Simulation summary

a mean-field microkinetic model on optB88-vdW//rev-vdW-DF2 (worse than guessing on published processes) run on CoSi2 thermal ALD recipe (substrate: Co/Si-terminated CoSi2(110), pulse order: Co(acac)3, SiH4, H2), doses: 10 Pa for 2 s then 100 Pa for 10 s then 100 Pa for 10 s, with 5 s purges, acac: acetylacetonate (remark: this model missed its lab check; the model has no sink for the precursor's carbon, so any that stays limits growth; saturation is unsure, as dense layers rebuild the surface; no growth of CoSi2, with solid SiC favoured; that may be false, as this functional puts deposition too far uphill; not yet steady) finished: net growth per cycle (GPC) of Co at 300 °C = 0.00 atoms/nm², net growth per cycle (GPC) of Si at 300 °C = 0.0070 atoms/nm²